{"compound": "HfZr2TiN4", "space_group": "I-4m2", "system": "neutral Zr-on-Ti antisite, supercell size: 32 atoms", "method": "r2SCAN", "density of states within about 0.4 eV of the Fermi level [states/eV per atom]": 0.364}
{"compound": "Hf3Rh2PdAl3", "space_group": "P31m", "system": "neutral Rh-on-Al antisite, 27-atom cell", "method": "r2SCAN", "mean outward shift of the defect site's first shell of neighbours [Å]": 0.188, "largest shift of a host atom [Å]": 0.294}
{"compound": "Pt2NiAgAl6", "space_group": "P3m1", "system": "(11-20) face, t_film = 4.2 Å", "method": "PBEsol", "calculated band gap [eV]": 0.0}
{"compound": "NbNi2Te2Se", "space_group": "P-1", "system": "neutral Se-on-Nb antisite, 36-atom cell", "method": "HSE03", "density of states within about 0.4 eV of the Fermi level [states/eV per atom]": 0.405}
{"compound": "BiSb5Se6Te3", "space_group": "P1", "system": "neutral Bi interstitial, relative to the pure elements, supercell of 30 atoms", "method": "HSE06+D3(BJ)", "remark": "doubtful: it includes the strain energy of another functional's geometry", "formation energy [eV]": 1.5}
{"compound": "Ti3VN4", "space_group": "Cmmm", "method": "r2SCAN", "density of states within about 0.4 eV of the Fermi level [states/eV per atom]": 0.485}
{"compound": "HfSeH2", "space_group": "R-3m", "system": "sheet, 1 layer", "method": "HSE06+D3", "calculated smallest direct gap [eV]": 1.649, "hole mass (harmonic mean over directions) [m_e]": 0.443}
{"compound": "Pd2Cu7", "space_group": "P-31m", "system": "(11-20) face, t_film = 4.5 Å", "method": "LDA", "remark": "doubtful", "density of states within about 0.2 eV of the Fermi level [states/eV per atom]": 0.285}